DFT results

BaLa2Ir (space group R3m); r2SCAN meta-GGA (remark: metallic, and in good metals electrons carry most of the heat); bulk/shear modulus ratio 2.47; longitudinal acoustic velocity 2.32 km/s; transverse speed of sound 1.19 km/s; average sound velocity 1.33 km/s; Θ_D 115 K; glass limit of κ_lat 0.22 W/m·K
Sc3Zn2Al (space group Cmmm); r2SCAN meta-GGA; cell volume per atom 18.8 Å³ per atom
Ba4Pd3Cu (space group Pmm2); r2SCAN meta-GGA; DOS at the Fermi level 0.44 per eV per atom
Ba3MgIr2O9 (space group P-3m1), 193Ir Mössbauer spectroscopy; r2SCAN meta-GGA; Ir isomer shift relative to Ir metal -0.35 mm/s
Sc6Rh5Ir (space group Cmmm); r2SCAN meta-GGA; mean Bader atomic volume of scandium 10.0 Å³; mean Bader atomic volume of rhodium 22.7 Å³; mean Bader atomic volume of iridium 25.4 Å³
Ba2NiPaS5 (space group Cmc21); r²SCAN+rVV10; cell volume per atom 25.4 Å³ per atom
RbNbF5 (space group C2/c); r2SCAN meta-GGA; m_h* along c 1.5 m_e
Ca5Au4 (space group P21/c); r2SCAN meta-GGA (remark: metallic, and in good metals electrons carry most of the heat); bulk/shear modulus ratio 2.69; longitudinal acoustic velocity 3.13 km/s; transverse speed of sound 1.56 km/s; average sound velocity 1.75 km/s; Θ_D 175 K; glass limit of κ_lat 0.39 W/m·K